Calculated properties

Calculations on CuAlS2(110) (I-42d) with a GaP(110) (F-43m) overlayer with r2SCAN+rVV10 (remark: not checked against measurements) yield a hole barrier from GaP into CuAlS2 of 0.12 eV and an electron barrier from CuAlS2 into GaP of -0.35 eV.

With r2SCAN+rVV10 with HSE06 band edges, we obtain for MgF2(100) (P4_2/mnm) with an YTaO4(010) (P2/c) overlayer a hole barrier from YTaO4 into MgF2 of 2.25 eV and an electron barrier from MgF2 into YTaO4 of -1.75 eV.

With r2SCAN+rVV10 with HSE06 band edges, we obtain for BiF3(101) (Pnma) with a BaMoO4(112) (I4_1/a) overlayer a hole barrier from BaMoO4 into BiF3 of 0.65 eV.

With DFT-HSE06, we obtain for Ge(110) (Fd-3m) with a BeTe(110) (F-43m) overlayer, coincidence cell 2 (remark: this method missed its lab check) a hole barrier from BeTe into Ge of -0.89 eV and an electron barrier from Ge into BeTe of 0.78 eV.

With r2SCAN+rVV10 with HSE06 band edges, we obtain for InGaAs2(100) (P-4m2) [zincblende (110)] with a Ge(110) (Fd-3m) overlayer (remark: not checked against measurements) a hole barrier from Ge into InGaAs2 of 0.38 eV and an electron barrier from InGaAs2 into Ge of 0.49 eV.

With r2SCAN+rVV10 with HSE06 band edges, we obtain for Cu2CdSnTe4(001) (I-42m) with an AlSb(100) (F-43m) overlayer a hole barrier from AlSb into Cu2CdSnTe4 of 0.52 eV and an electron barrier from Cu2CdSnTe4 into AlSb of 1.56 eV.

With r2SCAN+rVV10 with HSE06 band edges, we obtain for CaSb2O6(10-12) (P-31m) with an Ar(100) (Fm-3m) overlayer a hole barrier from Ar into CaSb2O6 of -2.33 eV and an electron barrier from CaSb2O6 into Ar of 3.28 eV.

With r2SCAN+rVV10 with HSE06 band edges, we obtain for LaAlO3(10-14) (R-3c) with a ZnS(110) (F-43m) overlayer a hole barrier from ZnS into LaAlO3 of 1.94 eV and an electron barrier from LaAlO3 into ZnS of 0.10 eV.

With r2SCAN+rVV10 with HSE06 band edges, we obtain for Aea2 Si2CN4(100) on F-43m SiC(110) a hole barrier from Si2CN4 into SiC of -0.69 eV and an electron barrier from SiC into Si2CN4 of 2.85 eV.

With r2SCAN+rVV10 with dielectric-dependent hybrid r2SCAN band edges, we obtain for ZnSiAs2(110) (I-42d) with an AlP(110) (F-43m) overlayer, coincidence cell 2 (remark: this method missed its lab check) a hole barrier from AlP into ZnSiAs2 of -1.03 eV and an electron barrier from ZnSiAs2 into AlP of -0.25 eV.

With r2SCAN+rVV10 with dielectric-dependent hybrid r2SCAN band edges, we obtain for CuAlS2(101) (I-42d) with a CuGaS2(101) (I-42d) overlayer, coincidence cell 3 (remark: this method missed its lab check) a hole barrier from CuGaS2 into CuAlS2 of 0.41 eV and an electron barrier from CuAlS2 into CuGaS2 of -0.74 eV.

Calculations on CaZn2P2(10-11) (P-3m1) with a CaSnF6(01-12) (R-3) overlayer with r2SCAN+rVV10 with HSE06 band edges yield a hole barrier from CaSnF6 into CaZn2P2 of -7.03 eV and an electron barrier from CaZn2P2 into CaSnF6 of -0.56 eV.

With r2SCAN+rVV10 with HSE06 band edges, we obtain for ZnGeN2(010) (Pna2_1) with an InN(10-10) (P6_3mc) overlayer a hole barrier from InN into ZnGeN2 of 0.42 eV and an electron barrier from ZnGeN2 into InN of -2.16 eV.

Calculations on TiS2(0001) (P-3m1) with a CaMg2As2(0001) (P-3m1) overlayer with r2SCAN+rVV10 with HSE06 band edges yield a hole barrier from CaMg2As2 into TiS2 of -0.03 eV and an electron barrier from TiS2 into CaMg2As2 of 1.19 eV.

With r2SCAN+rVV10 with dielectric-dependent hybrid r2SCAN band edges, we obtain for I-42d AgInS2(101) on I-42d MgSiAs2(101), fit 2 (remark: this method missed its lab check) a hole barrier from AgInS2 into MgSiAs2 of -0.03 eV and an electron barrier from MgSiAs2 into AgInS2 of -0.25 eV.

With r2SCAN+rVV10, we obtain for InGaAs2(112) (P-4m2) [zincblende (110)] with a CdGeAs2(110) (I-42d) overlayer, coincidence cell 2 (remark: not checked against measurements) a hole barrier from CdGeAs2 into InGaAs2 of -0.02 eV and an electron barrier from InGaAs2 into CdGeAs2 of -0.14 eV.